{"formula": "P substituting for Ru at the metastable form of the coincidence interface of RuAl(110) with O-terminated α-quartz SiO2(0001)", "case": "one solute atom per 1.26 nm², matched at 10:6 surface cells, rotated by 0°, SiO2 strained by 1.1% and -1%", "xc": "r2SCAN", "remark": "not checked against measurements; an idealized interface, with no sites tried inside the SiO2; the partner has distorted; the clean interface may be only metastable; the host has moments that may be an artifact; the interface was relaxed in a higher electronic state; the conductor would break within itself first; the fracture surfaces are metastable; the bare oxygen-rich face may have a lower form", "free-surface segregation energy from a substitutional site in bulk RuAl (negative if bound) (solute on the RuAl fracture surface) [eV]": -3.92}
{"formula": "Ru substituting for Al at the coincidence interface of RuAl(110) with Si-terminated 3C-SiC(111)", "case": "one antisite atom per 1.64 nm², matched at 13:20 surface cells, rotated by 16.1°, SiC strained by 0.8% and -1.3%", "xc": "r2SCAN", "remark": "not checked against measurements; an idealized interface, with no sites tried inside the SiC; the host has moments that may be an artifact", "free-surface segregation energy from a substitutional site in bulk RuAl (negative if bound) (antisite atom on the RuAl fracture surface) [eV]": -0.11}